Calculated properties

Within DFT-PBEsol, NdSeF (Cmme) (on the lattice of NdTeF) is found to have a mean NN distance of 2.768 Å and a ⟨dNN⟩ (Se site, 13-fold coordination) of 3.380 Å.
Within DFT-PBEsol, MgY₂O₄ (Imma) is found to have a Debye temperature from elastic wave velocities of 410.9 K.
Within SOGGA11, V₃Zn₆Al₂Ga (C2/m) (-2.25% biaxial strain in the (001) plane, other dimensions held) is found to have an average DOS within approximately ±0.4 eV of the Fermi level of 0.427 states/eV per atom, an E_strain of 13.73 meV/atom and a mean in-plane normal stress in the tension-positive convention of -6.527 GPa.
RbSnInF₆ (P1) was studied in DFT-PBEsol, where its calculated density equals 4.408 g/cm^3, its mean NN distance equals 2.170 Å, its lattice constant b equals 5.967 Å, its c equals 6.001 Å and its ⟨dNN⟩ (In site, 6-fold coordination) equals 2.094 Å.